DFT results

Calculations on the reaction Si (second layer) + Ge (top layer) → Si (top layer) + Ge (second layer) (direct exchange between the top two layers; the two bonded atoms swap places directly, with no adatom or vacancy to help) on clean Ge(001)-(2×1) surface (surface cell area 2.56 nm²) with rev-vdW-DF2//r²SCAN+rVV10 (remark: not checked against measurements) yield a ΔE‡ of 1.41 eV and a backward reaction barrier of 1.07 eV. With RPBE//r²SCAN+rVV10, we obtain for the etch step (*Si)2(*SiH)SiH + H2O(g) + H2O(g) → (*Si)(*SiH)SiH(OH) + *SiH + H2O(g) (H2O breaking the Si-Si back bond, with a second H2O as the proton's relay) on Si(100)-(2×1), with one H on each dimer atom (1.18 nm² cell) (remark: r2SCAN+rVV10 missed its lab check on barriers) an activation energy from the adsorbed state of 1.72 eV, an ETS − E_separated reactants of 1.85 eV, an ETS − E_products(ads) of 1.39 eV and a largest cumulative energy rise from any state to a later one on the reaction and desorption pathway of 1.85 eV. Calculations on the reaction AsH3(g) → AsH2* + H* (dissociative adsorption; AsH2 goes to the Ga atom and H to the As atom) at two bonded surface atoms (bare Ga and bare As) on bare GaAs(110) surface (surface cell area 1.35 nm²) with r²SCAN+rVV10 (remark: this method missed its lab check on barriers) yield an activation energy from the adsorbed state of 1.19 eV, an ETS − E(separated reactants) of 0.53 eV and a backward reaction barrier of 1.26 eV. With optB88-vdW//r²SCAN+rVV10, we obtain for the reaction N-H* + BuCHCH2 → N-(BuCHCH2·H)* (BuCHCH2 = 1-hexene) on amorphous Si₃N₄ film surface with NH₂ and NH site densities of 4.3 and 4.3 nm⁻², respectively (1.16 nm² surface unit cell) (remark: r2SCAN+rVV10 missed its lab check on barriers; its edge-sharing tetrahedra may be unusually reactive; one patch of a glass that a learned potential made; the slab has a lower form) an activation barrier from the adsorbed state of 2.07 eV and an energy of the transition state with respect to the separated reactants of 1.26 eV. Calculations on the reaction [CH3O]* + Ru(dmbd)(CO)3 → [CH3O]Ru(dmbd)(CO)2* + CO (Ru(dmbd)(CO)3 = tricarbonyl(2,3-dimethylbutadiene)ruthenium) at a full inhibitor layer of trimethoxy(propyl)silane (bound by Si(nPr)(OMe)3 → SiC5H13O2* + CH3O*; 1.7 per nm²) on TiN(100) (clean surface) (1.78 nm² surface unit cell) with rev-vdW-DF2//r²SCAN+rVV10 (remark: not checked against measurements; its electronic state is in doubt) yield an activation barrier from the adsorbed state of 2.62 eV. Calculations on the reaction O-H* + SiH2I2 → O-SiHI2* + H2 (first ligand exchange) on low-cristobalite SiO₂(101) carrying 4.9 single (Q³) SiOH groups per 100 Å² (1.63 nm² surface cell) with HSE06-D3(BJ)//r²SCAN+rVV10 with a CCSD(T) cluster correction (remark: r2SCAN+rVV10 missed its lab check on barriers) yield an activation energy from the adsorbed state of 1.71 eV, a barrier height measured from the separated reactants of 1.00 eV, a transition-state energy relative to the adsorbed products of 2.47 eV and an overall barrier Eb (biggest climb from any state to a downstream state, up to and including desorption) of 1.71 eV. With r²SCAN+rVV10, we obtain for the etch step *RuO + *Cl → RuOCl(g) (the Ru is an adatom, and takes Cl from the terrace) on Ru(0001) with 4.0 Cl per nm² on its terrace (1.01 nm² cell) (remark: not checked against measurements; a higher saddle may lie on the way) a kinetic barrier of 0.41 eV. With ωB97M-V//r²SCAN+rVV10, we obtain for the reaction N-H* + SiH(NMe2)3 → N-SiH(NMe2)2* + HNMe2 (first ligand exchange) on NH₂/H-terminated AlN(101̄0), with one NH₂ per surface Al and one H per surface N (surface cell area 0.93 nm²) (remark: r2SCAN+rVV10 missed its lab check on barriers; other bonds change too) an activation energy from the adsorbed state of 1.52 eV, an ETS − E(separated reactants) of 0.74 eV, a barrier for the back reaction of the adsorbed products of 1.57 eV and a max(Ej − Ei) over all states i and later states j of the reaction path, including the desorbed state of 1.52 eV. Calculations on the etch step SF4(g) → F (on 1 Ge) + SF3 (on 1 Ge) (SF4 breaking its S-F bond) on clean germanium (100) surface with buckled dimers in a p(2×2) arrangement (1.28 nm² supercell) with r²SCAN+rVV10 (remark: not checked against measurements; no saddle was found; the barrier from the intact adsorbed state is unknown) yield a barrier height above the first point on the reaction path of 0.00 eV. Calculations on the reaction MoF6 → MoF5* + F* (with one of the surface's O pulled off it and onto the Mo in the product's settled form) on amorphous HfO₂ with 6.7 OH per 100 Å² of surface (1.19 nm² surface unit cell) with r²SCAN+rVV10 (remark: this method missed its lab check on barriers; a higher saddle may lie on the way; includes a rearrangement of the surface; one patch of a glass that a learned potential made; other bonds change too) yield an activation barrier from the adsorbed state of 0.52 eV. Calculations on the reaction PH3(g) → PH2* + H* (dissociative adsorption) at the two atoms of one dimer (bare Si and bare Si) on bare Si₀.₂₅Ge₀.₇₅(001)-2×1 surface, epitaxially strained to silicon (−3.0%) (surface cell area 2.36 nm²) with RPBE//r²SCAN+rVV10 (remark: r2SCAN+rVV10 missed its lab check on barriers; one random arrangement of the alloy) yield an activation energy from the adsorbed state of 0.68 eV, an ETS − E(separated reactants) of 0.10 eV and a backward reaction barrier of 1.70 eV.